Computed values

With transition-state theory on HSE06-D3(BJ)//r²SCAN+rVV10, we obtain for the reaction O-H* + SiMe3(NEt2) → O-SiMe3* + HNEt2 (SiMe3(NEt2) = (diethylamino)trimethylsilane) on methylated amorphous SiO2 with 2.8 Si-CH3/nm² and 1.4 OH/nm² (model of SiOCH) (supercell area 1.45 nm², p_gas = 10 Pa) (remark: r2SCAN+rVV10 missed its lab check on sticking probabilities; one patch of a glass that a learned potential made; the slab may have a lower form) a log10 of the net turnover frequency in s⁻¹ at 150 °C, neglecting competing reactions of 0.0, a log10 of the net turnover frequency in s⁻¹ at 250 °C, neglecting competing reactions of -0.6, a log10 of the net turnover frequency in s⁻¹ at 350 °C, neglecting competing reactions of -1.0 and a log10 of the net turnover frequency in s⁻¹ at 450 °C, neglecting competing reactions of -1.3.